First-principles data

Au-In-Bi compound Au<sub>2</sub>In<sub>2</sub>Bi [Cmc2<sub>1</sub>, no. 36], (100) face, film 6.4 angstroms in thickness
functional: r2SCAN+SOC
remark: doubtful
density of states within about 0.2 eV of the Fermi level: 0.303 states/eV per atom

Rh-Pt compound RhPt<sub>3</sub> [I4/mmm, no. 139]
functional: OFR2
density of states within about 0.2 eV of the Fermi level: 1.859 states/eV per atom
mean Fermi velocity: 3.492 10⁵ m/s

ordered IrIn<sub>0.2</sub>Ga<sub>0.8</sub>(110) surface [P4/mmm, no. 123], film 8.5 angstroms in thickness
functional: DFT (r2SCAN)
density of states within about 0.2 eV of the Fermi level: 0.431 states/eV per atom

yttrium platinum silicide (YPt<sub>2</sub>Si) [Pnma, no. 62], (100) face, film 10.9 angstroms in thickness
functional: BLYP
density of states within about 0.2 eV of the Fermi level: 0.594 states/eV per atom